Computed values

Crystal, Space group, Functional, Result
BiClSe, P21/m, PET-MAD-S 1.6+D3(BJ) (machine-learned potential), atomic volume 29.8 A^3/atom
intermetallic Sc4RuCu2Zn, R-3m, MACE-MPA-0 (machine-learned potential), compression modulus 90 GPa